At the LDA level, neutral antisite Te on the S sublattice (next to 3 Hf) in HfSnS₂Te₂ (P3m1, no. 156) (24 atoms/cell) shows a density of states within about 0.4 eV of the Fermi level of 0.278 states/eV per atom.